DFT (r2SCAN) gives Mo3Cr13 (Amm2, no. 38) a magnetic polarization J of 0.007 T and a spin polarisation at the Fermi level of 2 %.
DFT (r2SCAN) gives Sr4ZnIn3 (P4/mmm, no. 123) an electric field gradient Vzz at Zn of 1.33 ×10²¹ V/m², an EFG asymmetry parameter η at the Zn site of 0.00, a Zn NQCC (absolute value) of 3.93 MHz and a position of the highest-frequency peak in the zinc NQR spectrum of 1.18 MHz.